[r²SCAN] S substituting for Rh at the Σ3 (111)[1-10] symmetric tilt grain boundary in RhAl with the CsCl structure, 1 solute atom per 0.61 nm² (remark: not checked against measurements; the solute relaxes over 1 Å off that site): segregation energy from a substitutional site in bulk RhAl (negative if bound) (most stable site) = -1.87 eV